First-principles data

Q: What does DFT (LDA) give for the (010) facet of intermetallic MnFe3 (C2/m, #12) (4.8 Å film) (remark: doubtful)?
A: The density of electronic states g(E) within roughly 0.2 eV on either side of the Fermi level is 1.686 states/eV per atom.

Q: What does PBE+D3(BJ) give for the (111) facet of fcc Au (18.8 Å film)?
A: The density of electronic states g(E) within roughly 0.2 eV on either side of the Fermi level is 0.290 states/eV per atom.

Q: What does WC give for the (100) facet of intermetallic LaCuAl3 (I4mm, #107) (10.6 Å film)?
A: The density of electronic states g(E) within roughly 0.2 eV on either side of the Fermi level is 0.511 states/eV per atom.

Q: What does PBEsol+SOC give for a (001)-cut slab of ordered W0.5Mo0.5 (about 13 Å thick ({110} on the underlying cubic axes), with Re for the outermost Mo) (remark: doubtful: the average over energy may be far from the value at the Fermi level itself, and can even change the other way)?
A: The density of electronic states g(E) within roughly 0.2 eV on either side of the Fermi level is 0.708 states/eV per atom.

Task: estimate the PBE+D3(BJ) result for ordered PtSe1.5Te0.5 (P3m1, #156).
Answer: density of electronic states g(E) within roughly 0.2 eV on either side of the Fermi level 0.312 states/eV per atom

Task: estimate the DFT (LDA) result for the (001) facet of bcc Mo (6.3 Å film).
Answer: density of electronic states g(E) within roughly 0.2 eV on either side of the Fermi level 1.445 states/eV per atom

Task: estimate the DFT-r2SCAN result for the (110) facet of intermetallic IrCoAl2 (Fm-3m, #225) (8.3 Å film).
Answer: density of electronic states g(E) within roughly 0.2 eV on either side of the Fermi level 0.551 states/eV per atom

Task: estimate the DFT-r2SCAN result for a (100) film of MnFeB2 (about 7 Å thick (on the ordered crystal's own axes)).
Answer: density of electronic states g(E) within roughly 0.2 eV on either side of the Fermi level 0.511 states/eV per atom, spin polarization around the Fermi energy -23.13 % and largest atomic spin magnetic moment 2.900 μ_B

Task: estimate the PBE+D3(BJ) result for NbWN2Cl2 (Cm).
Answer: density of electronic states g(E) within roughly 0.2 eV on either side of the Fermi level 0.305 states/eV per atom

Q: What does DFT-PBEsol give for the (10-10) facet of intermetallic MgYAg (P-62m, #189) (19.6 Å film)?
A: The density of electronic states g(E) within roughly 0.2 eV on either side of the Fermi level is 0.938 states/eV per atom.

Q: What does DFT-r2SCAN give for diamond cubic Sn?
A: The density of electronic states g(E) within roughly 0.2 eV on either side of the Fermi level is 0.029 states/eV per atom.

Task: estimate the DFT-PBE result for the (100) facet of intermetallic VMoPt4 (C2/m, #12) (12.6 Å film).
Answer: density of electronic states g(E) within roughly 0.2 eV on either side of the Fermi level 1.058 states/eV per atom

Q: What does DFT-PBEsol give for the (110) facet of iron cobalt boride FeCoB (Fmmm, #69) (3.5 Å film)?
A: The density of electronic states g(E) within roughly 0.2 eV on either side of the Fermi level is 0.834 states/eV per atom, the spin polarization around the Fermi energy is -46.83 % and the largest atomic spin magnetic moment is 2.476 μ_B.

Task: estimate the DFT (LDA) result for the (100) facet of ordered Sn0.5Ge1.5Pb (I-4m2, #119) (6.7 Å film).
Answer: density of electronic states g(E) within roughly 0.2 eV on either side of the Fermi level 0.392 states/eV per atom

Q: What does DFT-PBE give for the (001) facet of intermetallic CoPtNi (P2/m, #10) (6.4 Å film)?
A: The density of electronic states g(E) within roughly 0.2 eV on either side of the Fermi level is 1.272 states/eV per atom, the spin polarization around the Fermi energy is -72.32 % and the largest atomic spin magnetic moment is 1.961 μ_B.

Q: What does DFT-PBEsol give for the (11-20) facet of barium nitride Ba2N (R-3m, #166) (5.9 Å film)?
A: The density of electronic states g(E) within roughly 0.2 eV on either side of the Fermi level is 0.625 states/eV per atom.

Task: estimate the DFT-PBEsol result for the (100) facet of intermetallic CoCu2 (C2/m, #12) (12.2 Å film).
Answer: density of electronic states g(E) within roughly 0.2 eV on either side of the Fermi level 1.048 states/eV per atom, spin polarization around the Fermi energy -64.27 % and largest atomic spin magnetic moment 1.597 μ_B

Task: estimate the DFT (LDA) result for the (100) facet of yttrium boride YB4 (P4/mbm, #127) (3.5 Å film).
Answer: density of electronic states g(E) within roughly 0.2 eV on either side of the Fermi level 0.359 states/eV per atom

Task: estimate the r2SCAN+rVV10+SOC result for the (100) facet of lanthanum cobalt germanide LaCo2Ge2 (I4/mmm, #139) (8.0 Å film).
Answer: density of electronic states g(E) within roughly 0.2 eV on either side of the Fermi level 0.622 states/eV per atom

Task: estimate the DFT-PBE result for the (100) facet of calcium palladium arsenide CaPd2As2 (I4/mmm, #139) (8.7 Å film) (remark: doubtful).
Answer: density of electronic states g(E) within roughly 0.2 eV on either side of the Fermi level 0.439 states/eV per atom

Task: estimate the DFT-PBE result for the (110) facet of intermetallic FeNiZnSn (P4mm, #99) (4.3 Å film).
Answer: density of electronic states g(E) within roughly 0.2 eV on either side of the Fermi level 0.800 states/eV per atom, spin polarization around the Fermi energy -27.85 % and largest atomic spin magnetic moment 2.531 μ_B

Q: What does DFT-PBE give for SiTiN2 (R-3m, #166)?
A: The density of electronic states g(E) within roughly 0.2 eV on either side of the Fermi level is 0.151 states/eV per atom.

Q: What does RPBE give for the (010) facet of PdNiGeSi (Pmc21, #26) (5.9 Å film)?
A: The density of electronic states g(E) within roughly 0.2 eV on either side of the Fermi level is 0.548 states/eV per atom.

Task: estimate the DFT-PBE result for the (110) facet of intermetallic TiCo2Al (P4/mmm, #123) (6.2 Å film).
Answer: density of electronic states g(E) within roughly 0.2 eV on either side of the Fermi level 0.635 states/eV per atom and largest atomic spin magnetic moment 0.000 μ_B